Q: What does PET-MAD-S 1.6 (machine-learned potential) give for ordered CdS0.75Te0.25 [P3m1]?
A: The lowest optical phonon frequency at Γ (imaginary shown as negative) is 29.56 cm⁻¹.